Computed values

## aqueous oxidation of the Si-Si bond of Si(GeH3)(SiH3)(OH)-SiH3 (a cluster model of SiGe) by peracetic acid, with 3 extra water molecules treated explicitly, 1 mol L⁻¹ etchant, oxidation via a multistep mechanism
ωB97M-V/SMD//B3LYP-D4 results
remark: this method missed its lab check
E_elec(RC) rel. to isolated reactants: -35.5 kJ mol⁻¹
electronic energy of the first transition state (Si–O bond formation with 2 hydrogen transfers) with respect to the isolated reactants: 19.3 kJ mol⁻¹
electronic energy of adduct IM1 with respect to the separated reactants: 12.3 kJ mol⁻¹
electronic energy of TS2 (H transfer) relative to the separated reactants: 22.6 kJ mol⁻¹
relative electronic energy of the second intermediate (adduct, separated reactants set to zero): 17.0 kJ mol⁻¹
electronic energy of the third transition state relative to the separated reactants (Si-O forms, Si-Si breaks, O-O breaks and 3 H transfers): 42.7 kJ/mol

## isolated neutral F–Rh diatomic system, lowest-energy state found, μ > 0 for Rh(δ+) polarity
scalar-relativistic r2SCAN results
permanent dipole moment (PDM) at R = 0.2 Å: -1.02 D
permanent dipole moment (PDM) at R = 0.25 Å: 1.85 D
permanent dipole moment (PDM) at R = 0.3 Å: 1.47 D
permanent dipole moment (PDM) at R = 0.35 Å: 1.49 D
permanent dipole moment (PDM) at R = 0.4 Å: 1.37 D
permanent dipole moment (PDM) at R = 0.45 Å: 0.86 D

## Al(Me-amd)(C2H5)2(a) → Al(C2H5)2(a) + Me-amd(a) over Al3Sc(111) with Al/Sc termination, Me-amd: N,N'-dimethylacetamidinate
rev-vdW-DF2 results
remark: this method puts whole depositions too far uphill
ΔrE for separately adsorbed species: -0.28 eV

## *Ti(N(CH3)2)2Cl2 + *Al(CH3)3 → *Ti(N(CH3)2)2Cl + *Al(CH3)3Cl on γ-TiAl(110) (Al-terminated)
harmonic transition-state theory on RPBE//rev-vdW-DF2 results
remark: the saddle is only one stage's, and another may be higher; DFT didn't follow the whole path
log10 of the forward rate constant in site⁻¹ s⁻¹ at 200 °C and unit coverages: 8.0
log10 of the forward rate constant in site⁻¹ s⁻¹ at 300 °C and unit coverages: 9.1
log10 of the forward rate constant in site⁻¹ s⁻¹ at 400 °C and unit coverages: 9.9
log10 of the backward rate constant in site⁻¹ s⁻¹ at 300 °C and unit coverages: 6.4

## amorphous In-Zn oxide (In:Zn = 1:1), In atom (bonded to 5 O at 2.09 to 2.19 Å), defect-free, quenched sample 3
HSE06 on r2SCAN geometries results
remark: such values missed their lab check, which had only other elements; a learned potential made the glass; the sign means little, as η is near 1
¹¹⁵In quadrupolar coupling constant C_Q: 153 MHz

## SiOCH model surface of methylated a-SiO2 (2.8 Si-CH3/nm², 1.4 OH/nm²), reaction CH3O3S* + H2 → MeSO3H + H* at a full inhibitor layer of methanesulfonic acid (bound by MeSO3H + OH* → CH3SO3* + H2O; 0.7 per nm²), 1.45 nm² supercell, gas pressure 10 Pa
transition-state theory on HSE06-D3(BJ)//r2SCAN+rVV10 results
remark: r2SCAN+rVV10 missed its lab check on layers' densities and losses; one patch of a glass that a learned potential made; the slab may have a lower form
log10 of the net rate per site in s⁻¹ at 150 °C, ignoring competing reactions: -18.5
log10 of the net rate per site in s⁻¹ at 250 °C, ignoring competing reactions: -14.6
log10 of the net rate per site in s⁻¹ at 350 °C, ignoring competing reactions: -12.0
log10 of the net rate per site in s⁻¹ at 450 °C, ignoring competing reactions: -10.0

## gas-phase reaction Zn(OiPr)2 → Zn(OH)(OiPr) + propene
CCSD(T)//PBE0-D3(BJ) results
remark: not checked against measurements
reaction enthalpy change, ΔH_rxn (298 K): 59.0 kJ mol⁻¹

## amorphous In-Ga oxide (In:Ga = 1:5), O vacancy (charge +1; the missing O was bonded to 3 Ga; nearest metals Ga at 1.7 Å, Ga at 1.8 Å, Ga at 2.3 Å, Ga at 2.7 Å and Ga at 3.4 Å)
DFT-HSE06 results
remark: not checked against measurements; a learned potential made the glass; the structure isn't a minimum in HSE06
E(q) − [E(q+1) + E(q−1)]/2 (positive means charge state q is never stable): 1.45 eV

## bis(1-dimethylamino-2-propoxo)copper adsorbed on bare Cu(111), coverage 0.67 per nm², intact
r2SCAN+rVV10 results
remark: partly dissociated, with a bond stretched by over 18%
surface deformation energy: 0.27 eV
E(adsorbate in adsorbed geometry) − E(relaxed free adsorbate): 1.70 eV
interaction energy between the deformed adsorbate and the deformed surface: -4.77 eV
nonlocal vdW term of the adsorption energy: -1.16 eV

## Ge-doped m-ZrO2 (P21/c), 6.25 cat% Ge, epitaxial constraint: polar phase (111), biaxial strain +2%, orientation of lowest energy for this phase, 1 SQS, Zr30Ge2O64
r2SCAN+rVV10 results
mass density ρ: 5.988 g/cc
effective polar phonon frequency ω_eff: 339 cm⁻¹

## the gas-phase dissociation Sn(O)Me2⁺ → Sn(O)Me + CH3⁺
ωB97M-V//ωB97X-D3(BJ) results
remark: not checked against measurements; the ion is at best metastable
dissociation energy at 0 K: 3.92 eV

## substitutional point defect In_B in an unsupported h-BN monolayer
DFT-HSE06 results
favoured charge state q for EF in the middle of the gap: 0.00 e
largest stable q (signed): 0.00 e
lowest accessible stable charge state q: -1 e

## O-deficient orthorhombic Pca2_1 ZrO2 with uncompensated vacancies on 6.25% of the O sites, no applied stress, Zr32O60 supercell, polarization reversed uniformly by way of the tetragonal phase
DFT-r2SCAN results
remark: not checked against measurements
ΔE between final and initial polarization states, E_final − E_initial, with dopants kept on their original sites: 0.3 meV per formula unit
Ps along c (ΔP/2): 55.3 μC cm⁻²

## homogeneous gas reaction in which YCl3 and AlH3 swap ligands to yield YHCl2 and AlH2Cl
collision-limit rate theory on CCSD(T)//ωB97X-D3(BJ) results
remark: not checked against measurements; no saddle was found, and the real rate may be far lower; the pair may be trapped as a complex
upper-bound log₁₀[k∞(100 °C)/(cm³ molec⁻¹ s⁻¹)]: -17.8
upper-bound log₁₀[k∞(200 °C)/(cm³ molec⁻¹ s⁻¹)]: -15.7
upper-bound log₁₀[k∞(300 °C)/(cm³ molec⁻¹ s⁻¹)]: -14.2
upper-bound log₁₀[k∞(400 °C)/(cm³ molec⁻¹ s⁻¹)]: -13.2

## Ir (Fm-3m), free-standing 0.27 nm thick (110) film, 2 atomic layers
RPBE on rescaled r2SCAN geometries results
remark: this method missed its lab check on elements' work functions
work function: 5.10 eV

## iPrOH adsorbed on Si(100)-(2×1), with one OH and one H on each dimer, and every OH on the same side of the row, coverage 0.85 per nm², intact
ωB97M-V//r2SCAN+rVV10 results
remark: not checked against measurements
adsorbate binding energy Eb (more negative = stronger binding): -0.83 eV